Ru (P63/mmc), cleavage through a sheet of Cu on Ru sites in the (0001) plane, 7.9 Cu per nm² or 1 per 2 primitive cells of the plane, neutral cell, cut between atomic planes 2.13 Å apart
functional: r²SCAN
remark: r2SCAN probably overstates the clean faces' magnetism
tensile stress across the cleavage plane when rigidly opened by 0.25 Å: 26.5 GPa
tensile stress across the cleavage plane when rigidly opened by 0.45 Å: 32.3 GPa
tensile stress across the cleavage plane when rigidly opened by 0.55 Å: 32.9 GPa
tensile stress across the cleavage plane when rigidly opened by 0.65 Å: 32.4 GPa
tensile stress across the cleavage plane when rigidly opened by 0.9 Å: 28.5 GPa
tensile stress across the cleavage plane when rigidly opened by 1.4 Å: 17.3 GPa

a free-standing (010) film of 6 cation layers cut from brookite (Pbca) TiO2, indexed on a 9.2 × 5.4 × 5.1 Å cell, with 5 H2O taken up on each face per 47 Å² cell
functional: LDA on r2SCAN+rVV10 geometries
remark: not checked against measurements; some molecules are loosely bound and turn easily; sensitive to the arrangement of H
magnitude of the vacuum-level offset between the two faces: 0.00 eV

hydrolysis of the Si–O bond in the SiO₂ cluster model Si(OH)F₂-OSiH₃ by H2O in aqueous solution, 1 further explicit water, in pure water, associative path
functional: DLPNO-CCSD(T)/CBS//B3LYP-D4 plus ωB97M-V/SMD solvation
remark: this method missed its lab check
free energy of the product complex with respect to the isolated reactants at 25 °C: 23.7 kJ mol⁻¹

C_O + H near the interface of amorphous SiO₂ on amorphous InGaZnO₄, at a depth of 2.5 Å in amorphous InGaZnO₄ from interface 2
functional: HISS
remark: one site in one model; the glass itself may hold the carrier; the passivant doesn't stay bonded at the defect; includes a wider rearrangement of the stack; an unsure charge correction; its depth differs with its charge; the same calculation in HSE06 missed its lab check
thermodynamic transition level ε(+7/+5) relative to the valence band maximum of amorphous InGaZnO₄: 3.03 eV
thermodynamic transition level ε(+5/-1) relative to the valence band maximum of amorphous InGaZnO₄: 3.02 eV

Ga_Al near the a-Al₂O₃/a-InGa₃Zn₂O₈ interface, within a-Al₂O₃, 2.0 Å beyond interface 2, first shell of 4 O
functional: HSE06
remark: one site in one model
total spin magnetization in charge state 0: 0.00 μB
Ga–O bond length, the shortest bond of the Ga atom, in charge state 0: 1.759 Å
Q(Ga) from IAO analysis, charge state 0: 1.16 e

Al(CH₃)₂F* → Al(CH₃)F* + CH₃* on Rh(211)
functional: rev-vdW-DF2
remark: this method puts whole depositions too far uphill
reaction energy for separately adsorbed reactants and products: -0.31 eV

wurtzite gallium mononitride (#186), In_Ga-Fᵢ associate, charge -1, Cs symmetry, local vibrational mode: the highest of 7 found about its light atoms, mostly of atoms other than the defect's F
functional: HSE06 at r2SCAN's lattice
remark: further local modes may be missing
ω_harm: 831 1/cm

tetragonal (P42/nmc) Hf0.5Zr0.5O2 with N on 3.12% of the anion sites and compensating vacancies on 1.56% of the O sites, clamped to the polar phase's (111) plane at 0% biaxial strain, in its own lowest orientation, one quasi-random Hf16Zr16O61N2 cell
functional: LDA
remark: the same calculation in r2SCAN+rVV10 missed its lab check
energy above the polar Pca2_1 film: 16.2 meV per formula unit